DFT results

rev-vdW-DF2//r²SCAN+rVV10 gives the etch step (*CH2)(*O)2SiF + H(g) → (*O)2SiF• + *CH3 (H• breaking the Si-C back bond, from the C side; CH2 in place of one of the site's O neighbours) on α-cristobalite SiO₂(101) with 4.9 single Si-OH groups per nm² (1.63 nm² surface cell) (remark: r2SCAN+rVV10 missed its lab check on barriers; semilocal DFT tends to lower or remove radicals' barriers; the product probably lies well above its usual form) an E_b,rev of 1.05 eV.